Calculated properties

Ge5SSeTe3 (Cm), (010) surface, 8.2 Å film
functional: PBE
ionization potential (IP): 4.88 eV

Zr2NiPtGe2 (P-4m2)
functional: PBEsol
unit-cell edge length a: 4.215 Å
c-axis lattice parameter: 18.11 Å
theoretical density: 9.003 g/cm^3
nearest-neighbor distance averaged over all atoms: 2.579 Å
average bond length from Zr to its 4 closest atoms: 2.593 Å

Ti2CoAl3 (Pmm2)
functional: PET-OMat-S (machine-learned potential)
E_form: -0.39 eV atom⁻¹

ordered Ge0.375Si0.625 (P3m1), neutral H in an interstitial position, 32-atom cell
functional: r2SCAN
remark: doubtful: a missing or small moment may come from starting with too little spin, or none
theoretical electronic gap between occupied and empty levels: 0.000 eV

Na4Fe3ZnAs4 (Pmm2)
functional: PET-OMat-S (machine-learned potential)
isotropic shear modulus μ (Hill approximation): 22.52 GPa
Young's modulus E in the Hill approximation: 56.61 GPa
Poisson's ratio νH in the Hill approximation: 0.257

Cd4Zn2SeSTe4 (C2)
functional: HSE06@PBE
theoretical E_gap: 1.48 eV

Co (Fm-3m), (110) surface, 16.2 Å film
functional: PBE
vacuum work function: 4.41 eV
experiment: Co (fcc, Fm-3m): work function = 5 eV

1T-NiTe2 (P-3m1), (10-10) surface, 10.0 Å film
functional: PBEsol
D(E) averaged from about 0.2 eV below to about 0.2 eV above EF: 0.598 states/eV per atom